First-principles data

Within DFT (PBEsol), SrCa2As2 (#164) is found to have a volume of 29.7 Å³/atom.
Within DFT (PBEsol), SrB2HfO6 (#167) is found to have a volume of 12.1 Å³/atom.